(110) surface of fluorite AuAl2 with one H adatom per cell, 153 Å² surface supercell; DFT (r2SCAN) (remark: the bare face reconstructs in this cell); avg. Al-H bond length, deposit–substrate 1.79 Å
single H atom adsorbed on the fcc Al(111) surface in each periodic cell, 111 Å² surface supercell; DFT (r2SCAN); avg. Al-H bond length, deposit–substrate 1.91 Å
(111) surface of Al3Lu in the L1_2 structure after adsorption of one H atom per simulation cell, 120 Å² surface supercell; DFT (r2SCAN); avg. Al-H bond length, deposit–substrate 1.91 Å; avg. Lu-H bond length, deposit–substrate 2.09 Å
Al-terminated CsCl-type NiAl(100) with an ordered adlayer of one H atom per primitive surface cell, p(1×1) cell; DFT (r2SCAN) (remark: the layer's order was imposed); avg. Al-H bond length, deposit–substrate 1.58 Å